{"compound": "isolated N⁰–Tl⁰ atom pair", "system": "lowest electronic state found, head-on collision, by centre-of-mass energy", "method": "scalar-relativistic LDA", "remark": "not checked against measurements; lacks spin-orbit coupling, which matters here", "internuclear separation at closest approach for E = 1 eV [Å]": 1.558, "internuclear separation at closest approach for E = 3 eV [Å]": 1.477, "internuclear separation at closest approach for E = 10 eV [Å]": 1.327, "internuclear separation at closest approach for E = 30 eV [Å]": 1.140, "internuclear separation at closest approach for E = 100 eV [Å]": 0.904}
{"compound": "isolated C⁰–Ge⁰ atom pair", "system": "lowest electronic state found, head-on collision, by centre-of-mass energy", "method": "scalar-relativistic MP2", "remark": "not checked against measurements", "internuclear separation at closest approach for E = 1 eV [Å]": 1.348, "internuclear separation at closest approach for E = 3 eV [Å]": 1.291, "internuclear separation at closest approach for E = 10 eV [Å]": 1.165, "internuclear separation at closest approach for E = 30 eV [Å]": 0.986, "internuclear separation at closest approach for E = 100 eV [Å]": 0.745, "internuclear separation at closest approach for E = 300 eV [Å]": 0.545}
{"compound": "isolated B⁰–I⁰ atom pair", "system": "lowest electronic state found, head-on collision, by centre-of-mass energy", "method": "scalar-relativistic Hartree-Fock", "remark": "not checked against measurements", "internuclear separation at closest approach for E = 1 eV [Å]": 1.658, "internuclear separation at closest approach for E = 3 eV [Å]": 1.572, "internuclear separation at closest approach for E = 10 eV [Å]": 1.400, "internuclear separation at closest approach for E = 30 eV [Å]": 1.178, "internuclear separation at closest approach for E = 100 eV [Å]": 0.880, "internuclear separation at closest approach for E = 300 eV [Å]": 0.633}
{"compound": "isolated C⁰–S⁰ atom pair", "system": "lowest electronic state found, head-on collision, by centre-of-mass energy", "method": "scalar-relativistic PBE0", "remark": "not checked against measurements", "internuclear separation at closest approach for E = 1 eV [Å]": 1.155, "internuclear separation at closest approach for E = 3 eV [Å]": 1.125, "internuclear separation at closest approach for E = 10 eV [Å]": 1.049, "internuclear separation at closest approach for E = 30 eV [Å]": 0.922, "internuclear separation at closest approach for E = 100 eV [Å]": 0.711, "internuclear separation at closest approach for E = 300 eV [Å]": 0.4826}
{"compound": "isolated Li⁰–Mg⁰ atom pair", "system": "lowest electronic state found, head-on collision, by centre-of-mass energy", "method": "scalar-relativistic CCSD(T)", "remark": "not checked against measurements", "internuclear separation at closest approach for E = 1000 eV [Å]": 0.1891, "internuclear separation at closest approach for E = 3000 eV [Å]": 0.0979}
{"compound": "isolated Al⁰–I⁰ atom pair", "system": "lowest electronic state found, head-on collision, by centre-of-mass energy", "method": "scalar-relativistic LDA", "remark": "not checked against measurements", "internuclear separation at closest approach for E = 1000 eV [Å]": 0.547, "internuclear separation at closest approach for E = 3000 eV [Å]": 0.3676}
{"compound": "isolated Tc⁰–Cs⁰ atom pair", "system": "lowest electronic state found, head-on collision, by centre-of-mass energy", "method": "scalar-relativistic LDA", "remark": "not checked against measurements", "internuclear separation at closest approach for E = 1 eV [Å]": 2.009, "internuclear separation at closest approach for E = 3 eV [Å]": 1.905, "internuclear separation at closest approach for E = 10 eV [Å]": 1.726, "internuclear separation at closest approach for E = 30 eV [Å]": 1.507, "internuclear separation at closest approach for E = 100 eV [Å]": 1.230, "internuclear separation at closest approach for E = 300 eV [Å]": 0.973}
{"compound": "an isolated pair of neutral Ar and Pt atoms", "system": "lowest electronic state found, head-on collision, by centre-of-mass energy", "method": "scalar-relativistic Hartree-Fock", "remark": "not checked against measurements", "internuclear separation at closest approach for E = 300 eV [Å]": 0.849, "internuclear separation at closest approach for E = 1000 eV [Å]": 0.615, "internuclear separation at closest approach for E = 3000 eV [Å]": 0.4328}